First-principles data

the 8-formula-unit perovskite SrZrO<sub>3</sub> cell containing 1 Ga and 1 Ta in place of Zr atoms (most stable of the configurations tested, unstressed P-1 structure) was studied in r2SCAN+rVV10 (remark: not checked against measurements), where its average Ga bond length equals 2.018 Å, its shortest bond distance involving gallium equals 1.986 Å, its effective coordination number (ECN) of gallium equals 5.8, its largest deviation of Ga from its ideal lattice site equals 0.00 Å and its largest deviation of O from its ideal lattice site equals 0.53 Å.